Computed values

crystal	space group	method	r2SCAN electronic dielectric constant	expt.
aluminum oxide Al2O3	Pna2_1, #33	DFT-r2SCAN	3.03	Al2O3 (R-3c): electronic permittivity = 3.1 (single crystal, 300 K)
SrCO3	Cmcm	DFT-r2SCAN	2.26	-
zinc titanium oxide Zn2Ti3O8	P2_1/c, #14	DFT-r2SCAN	4.32	-
CuAgBaSiSe4	I-4, #82	DFT-r2SCAN	7.10	-
strontium oxide SrO	P4/nmm, #129	DFT-r2SCAN	3.82	SrO (Fm-3m): electronic permittivity = 3.31 (square of refractive index)
calcium lead oxide CaPbO3	Pnma, #62	DFT-r2SCAN	5.36	-
YAsO4	Cmcm, #63	DFT-r2SCAN	3.11	-
PtP2S6	C2/m	DFT-r2SCAN	6.02	-
BiOF	P4_2/m, #84	DFT-r2SCAN	3.72	-
Pd4AgNa7Te7Se	Cm, #8	DFT-r2SCAN	10.42	-
Zr3Ca5Ge6SiTeO28	Pm, #6	DFT-r2SCAN	4.08	-
Bi2O3	Pnma	DFT-r2SCAN	7.62	-
CaCO3	P6_3/mmc, #194	DFT-r2SCAN	2.37	CaCO3 (calcite, R-3c): electronic permittivity = 2.683 (in the basal plane, extrapolated from visible refractive index, refractive index dispersion)
La2O2Se	I4/mmm	DFT-r2SCAN	5.57	-
Rb4NaGeO3N2H3	P-1, #2	DFT-r2SCAN	2.71	-
CuAg3TeS	P2_1, #4	DFT-r2SCAN	14.96	-